First-principles data

Q: What does r²SCAN give for a Σ19 (116)[1-10] symmetric tilt bicrystal of bcc Mo with N at the grain boundary (at interstitial sites, 1.63 atoms nm⁻² of solute)?
A: The d_min(N-Mo) is 2.08 Å, the net Bader charge of the N solute atom is -1.50 e and the expansion normal to the boundary relative to the clean boundary is 0.01 Å.